With HSE06, we obtain for SnPbTi2O6 (I4mm) a median photon energy hν for optical transitions of 7.829 eV and a mixing enthalpy with respect to P4mm PbTiO3 and P4mm SnTiO3 of -3.828 meV atom⁻¹.
With r²SCAN, we obtain for a neutral Hf-on-Pt antisite (site 2 of 4) in HfPt9Sn2 (P4/mmm) (24-atom cell) a density of states within about 0.4 eV of the Fermi energy of 0.349 states/eV per atom.
With r2SCAN+rVV10, we obtain for a neutral N interstitial in CrTi2NbN4 (R3m) (32-atom cell) (remark: doubtful) a net magnetic moment of the simulation cell (spin only) of 9.71 μ_B.
With PBEsol, we obtain for substitutional Se on the O site (SeO) (site 1 of 2) in 6H-BTO (sublattice concentration 1/18) a substitutional energy of 4.55 eV.
Calculations on tetragonal TiV3Mo4Pd4 (#107) with HSE06 yield a formation enthalpy of -0.28 eV per atom.
Calculations on a neutral missing B atom (VB) in rhombohedral CoGaB2O6 (#148) (40-atom cell, μi = μi(pure element)) with PBEsol (remark: doubtful) yield a defect formation energy of 7.95 eV.
With HSE06, we obtain for B4C2SeS (I-4) a calculated bandgap energy of 1.88 eV.
Calculations on orthorhombic MnFePd2PtNi3 (#47) with PBEsol yield a lattice parameter a of 3.644 Å, a b-axis lattice constant of 3.699 Å, a unit-cell edge length c of 7.444 Å, a density of 11.50 g/cm3, an average nearest-neighbor distance of 2.548 Å and a mean Pt–neighbor distance (12 nearest neighbors) of 2.658 Å.